Computed values

(11-20) AuLuGe surface (space group P63mc), 4.4 Å thick layer
functional: DFT (PBE)
density of states within about 0.2 eV of the Fermi energy: 0.413 states/eV per atom

(11-20) MoNbN2 surface (space group P-6m2), 7.2 Å thick layer
functional: DFT (PBEsol)
density of states within about 0.2 eV of the Fermi energy: 0.498 states/eV per atom

rock-salt TiN
functional: vdW-DF-C09
density of states within about 0.2 eV of the Fermi energy: 0.398 states/eV per atom
Fermi-surface average of vF: 7.420 10⁵ m/s

HfW (space group Cmmm)
functional: r2SCAN meta-GGA
density of states within about 0.2 eV of the Fermi energy: 1.125 states/eV per atom
Fermi-surface average of vF: 5.075 10⁵ m/s

(11-20) AlB2-type Ga2Dy surface, 4.3 Å thick layer
functional: DFT (PBE)
remark: doubtful
density of states within about 0.2 eV of the Fermi energy: 2.621 states/eV per atom

MoTiN2 (space group P-3m1)
functional: DFT (PBE)
remark: doubtful
density of states within about 0.2 eV of the Fermi energy: 0.274 states/eV per atom

MgHg2 (space group I4/mmm), (110) surface, 5.5 Å film
functional: DFT (PBEsol)
density of states within about 0.2 eV of the Fermi energy: 0.397 states/eV per atom

(100) NiIrGe2 surface (space group Pmn21), 5.4 Å thick layer
functional: DFT (PBE)
density of states within about 0.2 eV of the Fermi energy: 0.503 states/eV per atom